DFT results

[PBEsol] Ta3Si4C5Ge2 in No. 8: density = 8.311 g/cc, avg. NN distance rNN = 1.974 Å, cell length a = 12.32 Å, unit-cell parameter b = 3.093 Å, length of lattice vector c = 9.049 Å, conventional unit-cell parameter β = 94.24 degrees